First-principles data

[HSE] orthorhombic titanium monoaluminide (TiAl) (space group Pmma, No. 51) (remark: doubtful: it includes the strain energy of another functional's geometry): ΔHf = -0.40 eV per atom; vs experiment: TiAl (γ, P4/mmm): formation enthalpy -75.32 kJ/mol (300 K)
[r²SCAN] cubic CaLaPdGa intermetallic (space group F-43m, No. 216): atomic volume = 24.5 A^3/atom
[r2SCAN+rVV10] 3R graphite (carbon), -1.2% biaxial strain parallel to (0001): εzz (z normal to the (0001) plane) = -0.325 %
[r²SCAN] tetragonal palladium telluride Pd8Te (space group I4/mmm, No. 139), uniaxial strain ∥ [001]: +2% (remark: without LO-TO splitting): maximum zone-center phonon frequency (no LO-TO splitting) = 185 cm-1